Crystal & Space group & Method & Result \\
\hline
SrAgTe2Se4 & I-42m & r²SCAN+rVV10 & EFG tensor eigenvalue Vzz for Te -57.8 ×10²¹ V/m²; asymmetry parameter of the electric field gradient at Te 0.00; EFG tensor eigenvalue Vzz for Se 37.3 ×10²¹ V/m²; asymmetry parameter of the electric field gradient at Se 0.33 \\
manganese cobalt indium carbide Mn2CoInC & P4/mmm, No. 123 & r2SCAN & EFG tensor eigenvalue Vzz for Mn -8.97 ×10²¹ V/m²; asymmetry parameter of the electric field gradient at Mn 0.18; absolute value of eQV_zz/h at the manganese nucleus 71.5 MHz; highest pure quadrupole resonance frequency of manganese 21.3 MHz; EFG tensor eigenvalue Vzz for Co -8.75 ×10²¹ V/m²; asymmetry parameter of the electric field gradient at Co 0.00 \\
thallium zinc manganese fluoride Tl3Zn2MnF9 & P-3m1, No. 164 & r²SCAN+U & EFG tensor eigenvalue Vzz for Zn 0.095 ×10²¹ V/m²; asymmetry parameter of the electric field gradient at Zn 0.05; absolute value of eQV_zz/h at the zinc nucleus 0.281 MHz; highest pure quadrupole resonance frequency of zinc 0.084 MHz; EFG tensor eigenvalue Vzz for Mn -0.23 ×10²¹ V/m²; asymmetry parameter of the electric field gradient at Mn 0.03 \\
BaPd2InSb & P4/nmm & r2SCAN & EFG tensor eigenvalue Vzz for Ba 2.31 ×10²¹ V/m²; asymmetry parameter of the electric field gradient at Ba 0.00; absolute value of eQV_zz/h at the barium nucleus 13.2 MHz; highest pure quadrupole resonance frequency of barium 6.59 MHz; EFG tensor eigenvalue Vzz for In 3.06 ×10²¹ V/m²; asymmetry parameter of the electric field gradient at In 0.00 \\